First-principles data

* ScMn4Si2 in P42/mnm: r2SCAN mean spins with what they induce (Mn) 2.99 μB
* CsCrGe2Br8 in P-3: r2SCAN+U+rVV10 mean spins with what they induce (Cr) 3 μB
* K2LiVBr6 in C2/m: r2SCAN+U+rVV10 mean spins with what they induce (V) 2 μB
* CrSnGeO6 in P42nm: r2SCAN+U mean spins with what they induce (Cr) 2 μB